α-cristobalite SiO2(101) surface with 4.9 single silanol groups per nm², band of the skeletal bend at CH bonded to two C and O (mixed with the skeletal bend at Hf bonded to five O; rock of CH3 bonded to C; the higher in wavenumber of 2 such; 4 modes per cell) at the reacting site after the step O-H* + Hf(OiPr)4 → O-Hf(OiPr)3* + iPrOH, lateral cell size 1.6 nm²; DFT-PBEsol (remark: not checked against measurements; another conformer than in r2SCAN+rVV10; the product may have lower forms); per-cell infrared absorption intensity for light polarized normal to the surface 16 km/mol
β-phase Si3N4 (0001) surface with areal densities of 6.0 NH2/nm² and 6.0 NH/nm², band of the wag of NH2 bonded to Mo (one mode per cell) at the reacting site after the step N-MoCl4* + NH3 → N-MoCl3(NH2)* + HCl (earlier: MoCl5 binds at N-H and loses Cl as HCl; one surface proton had also moved), lateral cell size 1.5 nm²; DFT-PBEsol (remark: not checked against measurements; the product may have lower forms; less sure, as it couples to atoms that were held); per-cell infrared absorption intensity for light polarized normal to the surface 9.6 km/mol
Si(001)-2×1 with all other surface sites capped by Cl, band of the Si-H stretch of SiH bonded to two Cl and Si (one mode per cell) at the reacting site after the step SiHCl3(g) → SiHCl2* + Cl* (at the two atoms of one dimer (bare Si and bare Si)), lateral cell size 2.4 nm²; DFT-PBEsol (remark: not checked against measurements; the product may have lower forms); per-cell infrared absorption intensity for light polarized normal to the surface 0.1 km/mol
hydroxyl-covered monoclinic HfO2(001) with 7.6 bridged OH groups per nm², band of the O-H stretch of hydrogen-bonded OH bonded to two Hf (the higher in wavenumber of 2 such; one mode per cell) at the reacting site before the step O-H* + O-HfCl3* → (O)2HfCl2* + HCl (earlier: HfCl4 binds at O-H and loses Cl as HCl; one surface proton had also moved), lateral cell size 1.1 nm²; r2SCAN+rVV10 (remark: not checked against measurements); per-cell infrared absorption intensity for light polarized normal to the surface 4.5 km/mol